When an O atom (bonded to 1 In, 1 Ga and 2 Zn; 2.62 Å from the defect) at an O vacancy holding one H (charge -1; as H on metal; the missing O was bonded to 1 In, 1 Ga and 2 Zn; nearest metals Zn at 1.7 Å, Ga at 2.0 Å, Zn at 2.3 Å, In at 2.5 Å and Zn at 3.2 Å) in low-density amorphous structure of InGaZnO4 at 4.75 grams per cubic centimetre is calculated with HSE06 on r2SCAN geometries (remark: such values missed their lab check; a learned potential made the glass; it may ionize in a larger cell; metals trap two of the electrons, and in HSE06 such forms are almost never as stable as charge +1), the ¹⁷O QCC (C_Q) is 2.92 MHz.